Computed values

crystal, symmetry, functional, net magnetization [T], spin polarization ratio at the Fermi level [%]
O4 Pt1 Rb4, No. 87, r²SCAN, 0.13, -100